Calculated properties

Compound; Symmetry; System; Functional; Remark; Thermodynamic transition level -1/-2 above the valence band edge for -2% biaxial strain on (001), in the most stable defect orientation [eV]
zinc-blende GaAs; F-43m; Sn on Ga's site next to a vacancy of Ga, in its lowest form at each charge; hybrid DFT (HSE06); it may have changed its form; 0.465